According to LAK on r²SCAN geometries, an O atom (bonded to 1 In and 3 Zn; 2.46 Å from the defect) at interstitial H (charge -1; as H on metal; nearest metals Zn at 1.6 Å, Ga at 1.7 Å, Zn at 3.0 Å, Zn at 3.2 Å and Ga at 3.3 Å) in InGaZnO$_{4}$ in the amorphous phase (remark: such values missed their lab check; a learned potential made the glass; usually not the lowest form at this charge) has a nuclear quadrupole coupling constant C_Q of ¹⁷O of 2.03 MHz.